Calculated properties

* a-InGaZnO4 cooled at a rate of 3 × 10¹² K/s, O atom (bonded to 1 In, 1 Ga and 1 Zn at 1.80 to 2.19 Å), quenched sample no. 4, free of defects: r2SCAN with semicore states (remark: such values missed their lab check; a learned potential made the glass) ¹⁷O quadrupolar coupling constant C_Q -4.21 MHz